{"compound": "first transition state in the aqueous cleavage of the Si-O bond of Si(OH)3-OH by HF2⁻", "system": "1 further explicit water, etchant at 1 mol/L, associative path; at this point: Si-F forms", "method": "B3LYP-D4/C-PCM", "Si–O(leaving group) distance [Å]": 1.689, "imaginary-mode frequency νi (magnitude) [cm^-1]": 136, "forming Si–F bond distance [Å]": 2.119, "angle between the forming bond and the leaving-group bond [°]": 178}
{"compound": "cleavage of the MoCl₃–H bond in gas-phase MoHCl₃", "method": "ωB97M-V//ωB97X-D3(BJ)", "remark": "not checked against measurements", "energy required to break the bond at T = 0 K [eV]": 2.36}
{"compound": "ZrSiTe", "space_group": "P4/nmm", "system": "r2SCAN structure", "method": "HSE06", "remark": "without dispersion, so weakly bound layers or chains may lie too far apart", "⟨vF⟩ [×10⁵ m/s]": 8.17}
{"compound": "freestanding HfO₂ membrane with (001) faces and 6 cation layers, derived from the polar oIII polymorph (Pca2_1)", "system": "polarization along c, 1×2 surface cell, positive and negative polar surfaces bearing 2 OH⁻ and 2 H⁺ respectively, Dy-doped (2 on Hf sites, with 1 O vacancy, per 52 Å² cell), dopants in the surface cation layer on the negative side", "method": "LDA on r2SCAN+rVV10 geometries", "remark": "not checked against measurements", "solution energy (taking up bixbyite Dy2O3 and giving off monoclinic HfO2) [eV per Dy]": -0.634}
{"compound": "wurtzite GaN", "space_group": "P63mc", "system": "Fe on Ga's site next to interstitial H, charge 0, spin 2, about Cs symmetry, nucleus: H with 1 N at 1.02 Å and 1 Fe at 1.87 Å, part of the defect, 1.87 Å from the atom with the most spin", "method": "r2SCAN on HSE06 geometries", "¹H isotropic hyperfine coupling constant [MHz]": -0.21, "electron–nuclear dipolar coupling A_dip of ¹H (A∥ = A_iso + 2A_dip) [MHz]": 9.16, "Voronoi spin population of the atom [electrons]": 0.008}
{"compound": "gas-phase dissociative ionization e⁻ + AlH(nPr) → Al(nPr)⁺ + H + 2 e⁻", "method": "r2SCAN-D4//ωB97X-D3(BJ)", "remark": "not checked against measurements", "0 K thermochemical threshold energy [eV]": 9.36}
{"compound": "hydroxylated anatase TiO₂(001) (4.7 terminal OH per nm²) with adsorbed NH₃", "system": "undissociated, 0.78 molecules/nm²", "method": "r2SCAN+rVV10", "remark": "the real surface's reconstruction is left out; at best metastable, as a reacted form is lower in r2SCAN+rVV10", "adsorption-induced deformation energy of the surface [eV]": 0.43, "adsorbate distortion energy [eV]": 0.01, "adsorbate-surface interaction energy E_int at the adsorbed geometry [eV]": -1.31, "non-local van der Waals contribution to the adsorption energy [eV]": -0.15, "change in zero-point energy upon adsorption [eV]": 0.12, "maximum harmonic frequency of the adsorbate [cm^-1]": 3570}
{"compound": "gas-phase reaction SiF4(NH2Me) → SiF4 + MeNH2", "method": "a collision-limit estimate on ωB97M(2)//PBE0-D3(BJ)", "remark": "not checked against measurements; at the collision or kT/h limit", "log10 of the upper limit to the high-pressure-limit rate constant (s⁻¹) at 300 °C": 13.1}
{"compound": "reactant adduct of the vapor-phase abstraction step ZrCl₄ + SiCl₃ → ZrCl₃ + SiCl₄", "system": "doublet state", "method": "ωB97X-D3(BJ)", "molar entropy at 298 K and 1 bar referenced to the isolated reactants [J/(mol K)]": -161.7, "zirconium–silicon interatomic distance for the additional bond joining the reactants [Å]": 3.08, "Mayer bond index of the additional Zr–Si bond joining the two reactants": 0.26, "Hirshfeld fragment charge (first reactant) [e]": -0.07, "spin density summed over the first reactant's atoms": 0.30}
{"compound": "bare amorphous InGaZnO4", "system": "surface Zn atom (bonded to 2 O, and to Ru of the adsorbate; 0.9 Å below the adsorbate-free surface's top heavy atom) beside intact adsorbed Ru(EtCp)2, coverage 0.86 per nm²", "method": "r2SCAN ΔSCF on r2SCAN+rVV10 geometries", "remark": "its lab check passed, but had no case like this; one small patch, and a learned potential made the glass; its calibration, in a metal, may not carry over; a bond of the surface opens", "Zn 2p3/2 BE (vs. E_vac of the adsorbate-free surface, one-point calibration to experiment) [eV]": 1027.60}
{"compound": "amorphous In-Ga-O with In:Ga = 1:2", "system": "Ga atom (bonded to 6 O; 3.62 Å from the defect) at an O vacancy holding two H (charge +2; as one H on metal and a hydroxyl; the missing O was bonded to 4 Ga; nearest metals Ga at 1.8 Å, Ga at 2.0 Å, Ga at 2.2 Å, Ga at 2.2 Å and Ga at 3.3 Å)", "method": "HSE06 on r2SCAN geometries", "remark": "such values missed their lab check; a learned potential made the glass", "nuclear quadrupole coupling constant C_Q of ⁷¹Ga [MHz]": -28.3}
{"compound": "the aqueous reaction HF + Zr(OH)3(OSi(OH)3) → Si(OH)4 + ZrF(OH)3", "system": "undissociated molecules at 1 mol/L in pure water, no explicit solvent", "method": "r2SCAN-D4/SMD//B3LYP-D4", "remark": "checked against only a few measurements; the continuum hydrates HF too weakly", "change in Gibbs energy on reaction at 25 °C [kJ/mol]": -46.2}
{"compound": "cleavage of the Hf(OH)₃–F bond in gas-phase HfF(OH)₃", "method": "CCSD(T)//ωB97X-D3(BJ)", "remark": "not checked against measurements", "energy required to break the bond at T = 0 K [eV]": 6.93}
{"compound": "bare TiN(100)", "system": "reaction [CH3O]* + Mo(NtBu)2(NMe2)2 → NMe2* + [CH3O]Mo(NtBu)2(NMe2) (Mo(NtBu)2(NMe2)2 = bis(tert-butylimido)bis(dimethylamido)molybdenum) at a full inhibitor layer of trimethoxy(propyl)silane (bound by Si(nPr)(OMe)3 → SiC5H13O2* + CH3O*; 1.7 per nm²), less one molecule per cell,, 1.78 nm² cell, gas at 10 Pa", "method": "transition-state theory on optB88-vdW//r2SCAN+rVV10", "remark": "not checked against measurements; from a constrained structure, not a true saddle; in the adsorbed product the ligand only bridges to the surface; the constraint may raise the top; the products lie above the transition state; the separated products may be too high; with estimated vibrations", "log10(net TOF / s⁻¹) at 150 °C, without competing reactions": -5.4, "log10(net TOF / s⁻¹) at 250 °C, without competing reactions": -5.8, "log10(net TOF / s⁻¹) at 350 °C, without competing reactions": -6.0}
{"compound": "alpha-quartz SiO2", "space_group": "P3221", "system": "S migration by the interstitial mechanism, path: the lowest for long-range travel along one line, charge -2", "method": "r²SCAN", "remark": "a rival form or path lies close; not checked against measurements", "energy barrier to migration with the cell volume changed hydrostatically by -1.5% [eV]": 0.450, "energy barrier to migration with the cell volume changed hydrostatically by +1.5% [eV]": 0.426, "minimum hopping barrier among orientations at ε = -1% under uniaxial stress σ ∥ [100] [eV]": 0.473, "minimum hopping barrier among orientations at ε = +1% under uniaxial stress σ ∥ [100] [eV]": 0.448}
{"compound": "In₂O₃ in the amorphous state", "system": "O atom (bonded to 4 In; 3.94 Å from the defect) at an O vacancy (charge +2; the missing O was bonded to 4 In; nearest metals In at 2.1 Å, In at 2.2 Å, In at 2.9 Å, In at 3.0 Å and In at 3.9 Å)", "method": "HSE06 on r2SCAN geometries", "remark": "such values missed their lab check; a learned potential made the glass", "¹⁷O C_Q [MHz]": -2.09}